At the r2SCAN meta-GGA level, SrTa₂Sb₂O₉ [#155] shows a calculated density of 5.99 g/cm^3, an energy relative to competing phases of 89 meV atom⁻¹ and a cohesive energy of the solid of 5.99 eV atom⁻¹.
At the r2SCAN meta-GGA level, LaInO₃ [#161] shows a calculated density of 7.01 g/cm^3, an energy relative to competing phases of 33 meV atom⁻¹ and a cohesive energy of the solid of 5.74 eV atom⁻¹.
According to r2SCAN meta-GGA, Zn₂RhO₄ [#74] has a calculated density of 6.48 g/cm^3, an energy relative to competing phases of 53 meV atom⁻¹, a cohesive energy of the solid of 4.09 eV atom⁻¹ and a DOS(E_F) of 0.35 per eV per atom.
At the r2SCAN meta-GGA level, Mg₄Nb₂O₉ [#165] shows a calculated density of 4.41 g/cm^3, an energy relative to competing phases of -15 meV atom⁻¹ and a cohesive energy of the solid of 6.01 eV atom⁻¹.
According to r2SCANh, Zn₁₅PbGe₈Si₈As₃₂ [#81] (NM calculation) has a calculated density of 5.11 g/cm^3.
At the r2SCAN+rVV10 level, Hf₃CoCu₃Si₂ [#189] shows a calculated density of 10.54 g/cm^3, an energy relative to competing phases of 103 meV atom⁻¹, a cohesive energy of the solid of 5.71 eV atom⁻¹ and a DOS(E_F) of 0.50 per eV per atom.
At the r2SCAN+rVV10 level, PbCdZn₄BeIn₈Se₂₀ [#1] shows a calculated density of 5.52 g/cm^3, an energy relative to competing phases of 42 meV atom⁻¹ and a cohesive energy of the solid of 3.26 eV atom⁻¹.
At the r2SCAN+U level, Ni7Rh2O10 [P-1] shows a calculated density of 6.93 g/cm^3 and an energy relative to competing phases of 59 meV atom⁻¹.
According to r2SCAN meta-GGA, Y₈AlSi₂O₁₆(AsO₄) [#1] has a calculated density of 4.82 g/cm^3, an energy relative to competing phases of 35 meV atom⁻¹ and a cohesive energy of the solid of 6.76 eV atom⁻¹.
According to r2SCAN meta-GGA, Ni₃ZnGa₃Sn [#166] has a calculated density of 7.92 g/cm^3, an energy relative to competing phases of 50 meV atom⁻¹, a cohesive energy of the solid of 3.69 eV atom⁻¹ and a DOS(E_F) of 0.36 per eV per atom.
At the r2SCAN meta-GGA level, Fe8Co16Sn7P [Fm-3m] shows a calculated density of 9.00 g/cm^3, an energy relative to competing phases of 85 meV atom⁻¹, a cohesive energy of the solid of 4.42 eV atom⁻¹ and a DOS(E_F) of 0.15 per eV per atom.
At the r2SCAN meta-GGA level, NaNd₃Al₂O₈ [#38] shows a calculated density of 6.35 g/cm^3 and an energy relative to competing phases of 24 meV atom⁻¹.
According to r2SCAN+rVV10, orthorhombic BaZn₂As₂ has a calculated density of 6.09 g/cm^3, an energy relative to competing phases of -121 meV atom⁻¹ and a cohesive energy of the solid of 3.19 eV atom⁻¹.
According to r2SCAN+rVV10, Na₂Li₂Ru₇Ga₂Al₆ [#139] has a calculated density of 6.08 g/cm^3, an energy relative to competing phases of 40 meV atom⁻¹, a cohesive energy of the solid of 4.75 eV atom⁻¹ and a DOS(E_F) of 0.62 per eV per atom.
According to r2SCAN meta-GGA, PtSi₂ [#14] has a calculated density of 8.69 g/cm^3, a cohesive energy of the solid of 5.43 eV atom⁻¹ and a DOS(E_F) of 0.119 per eV per atom.
At the r2SCAN+rVV10 level, Ga₂BiSb [#122] shows a calculated density of 6.52 g/cm^3, an energy relative to competing phases of 6 meV atom⁻¹, a cohesive energy of the solid of 2.95 eV atom⁻¹ and a DOS(E_F) of 0.00 per eV per atom.
At the r2SCAN meta-GGA level, ReAlGe [#107] shows a calculated density of 11.12 g/cm^3, an energy relative to competing phases of -23 meV atom⁻¹ and a cohesive energy of the solid of 5.27 eV atom⁻¹.
According to r2SCAN meta-GGA, TlScS₂ [#166] has a calculated density of 5.59 g/cm^3, an energy relative to competing phases of -19 meV atom⁻¹ and a cohesive energy of the solid of 4.58 eV atom⁻¹.
According to r2SCAN+rVV10, SrCaGe [#62] has a calculated density of 3.69 g/cm^3, an energy relative to competing phases of -32 meV atom⁻¹ and a cohesive energy of the solid of 3.49 eV atom⁻¹.
According to r2SCAN meta-GGA, Mn₄AlB₅ [#63] has a calculated density of 5.63 g/cm^3, an energy relative to competing phases of 19 meV atom⁻¹, a cohesive energy of the solid of 5.13 eV atom⁻¹ and a DOS(E_F) of 0.36 per eV per atom.
According to r2SCAN+rVV10, Ge₃Mo₂O₁₂ [#10] has a calculated density of 5.54 g/cm^3, an energy relative to competing phases of 98 meV atom⁻¹ and a cohesive energy of the solid of 5.33 eV atom⁻¹.
According to r2SCAN+rVV10, ordered Hg₀.₇₅Cd₀.₂₅SnB₂O₆ [#148] has a calculated density of 6.36 g/cm^3, an energy relative to competing phases of 1 meV atom⁻¹ and a cohesive energy of the solid of 5.45 eV atom⁻¹.
According to r2SCAN+U, CuMg4O5 [C2/m] has a calculated density of 4.25 g/cm^3 and an energy relative to competing phases of 21 meV atom⁻¹.
At the r2SCAN+rVV10 level, TiTaV₂O₉I [#85] shows a calculated density of 4.58 g/cm^3, an energy relative to competing phases of 72 meV atom⁻¹ and a cohesive energy of the solid of 6.23 eV atom⁻¹.
According to r2SCAN meta-GGA, Hf3CoIrCuInSb2 [P3m1] has a calculated density of 11.38 g/cm^3, an energy relative to competing phases of 43 meV atom⁻¹ and a cohesive energy of the solid of 5.32 eV atom⁻¹.
At the r2SCAN+rVV10 level, ordered MgW₀.₅Mo₂.₅S₄ [#1] shows a calculated density of 5.74 g/cm^3, an energy relative to competing phases of 33 meV atom⁻¹ and a cohesive energy of the solid of 5.12 eV atom⁻¹.
At the r2SCAN+U level, Fe5(BO3)4 [P-1] shows a calculated density of 4.10 g/cm^3.
According to r2SCAN meta-GGA, HgAl4 [P21/m] has a calculated density of 5.70 g/cm^3, a cohesive energy of the solid of 2.93 eV atom⁻¹ and a DOS(E_F) of 0.35 per eV per atom.
At the r2SCAN meta-GGA level, LiSr₂AlAs₂Se [#10] shows a calculated density of 4.14 g/cm^3, an energy relative to competing phases of 6 meV atom⁻¹ and a cohesive energy of the solid of 3.86 eV atom⁻¹.
At the r2SCAN meta-GGA level, Ni₉Zn₂Ga₇ [#162] shows a calculated density of 8.92 g/cm^3, an energy relative to competing phases of 23 meV atom⁻¹, a cohesive energy of the solid of 3.93 eV atom⁻¹ and a DOS(E_F) of 0.46 per eV per atom.
According to r2SCAN+D4, Li₄Ag₁₉GaBr₂₄ [#156] has a calculated density of 5.01 g/cm^3 and an energy relative to competing phases of 88 meV atom⁻¹.
According to r2SCAN+rVV10, ordered LaIn₀.₅Al₀.₅O₃ [#36] has a calculated density of 5.98 g/cm^3, an energy relative to competing phases of 171 meV atom⁻¹ and a cohesive energy of the solid of 6.30 eV atom⁻¹.